Simulation summary

Crystal, Symmetry, Case, Theory, Result
KNaThCl6 (potassium sodium thorium chloride), "Cm, #8", on the lattice of KNaPuCl6, DFT-PBEsol, mean nearest-neighbor separation 2.707 angstrom; Th-site bond length averaged over the 6 nearest neighbours 2.661 angstrom
manganese tetraboride (MnB4), "Immm, #71", +4.5% shear strain between [001] and [100], DFT-r2SCAN, mean nearest-neighbor separation 1.773 angstrom; shortest bond length from B to its first coordination sphere 1.705 angstrom; longest B bond length in the first coordination shell 2.218 angstrom
wurtzite beryllia, -, +1.8% shear strain between [11-20] and [1-100], DFT-HSE06, mean nearest-neighbor separation 1.635 angstrom; shortest bond length from O to its first coordination sphere 1.635 angstrom; longest O bond length in the first coordination shell 1.649 angstrom
copper germanium selenide (Cu2GeSe3), "Cc, #9", +2.4% shear strain between [100] and [010], DFT-r2SCAN, mean nearest-neighbor separation 2.385 angstrom; shortest bond length from Ge to its first coordination sphere 2.367 angstrom; longest Ge bond length in the first coordination shell 2.508 angstrom
Ba2WO5, Pnma, "+1.5% biaxial strain in the (001) plane, other dimensions held", DFT-HSE06, mean nearest-neighbor separation 2.090 angstrom; shortest bond length from Ba to its first coordination sphere 2.598 angstrom; longest Ba bond length in the first coordination shell 3.095 angstrom
CaS2C2O6F6, "R-3, #148", +2.4% biaxial strain in the (0001) plane, r2SCAN+D3(BJ), mean nearest-neighbor separation 1.449 angstrom; shortest bond length from F to its first coordination sphere 1.341 angstrom; longest F bond length in the first coordination shell 1.341 angstrom; strain perpendicular to the (0001) plane -1.358 %
CrFCl2, "Immm, #71", "+2% biaxial strain in the (001) plane, other dimensions held", r2SCAN+rVV10, mean nearest-neighbor separation 2.153 angstrom; shortest bond length from Cr to its first coordination sphere 1.955 angstrom; longest Cr bond length in the first coordination shell 1.955 angstrom
BaLiBi intermetallic, "P6_3/mmc, #194", +5.4% shear strain between [0001] and [1-100], DFT-HSE06, mean nearest-neighbor separation 3.120 angstrom; shortest bond length from Li to its first coordination sphere 2.880 angstrom; longest Li bond length in the first coordination shell 2.886 angstrom